DFT results

- V_O with 2 added H near the m-HfO2(001)/a-SiO2 interface, within monoclinic HfO2, 0.7 Å away from interface no. 1: DFT-HSE06 (remark: one site in one model; this method missed its lab check) isotropic Hf-177 hyperfine coupling constant of the atom with the largest spin density, charge state -1 23.3 MHz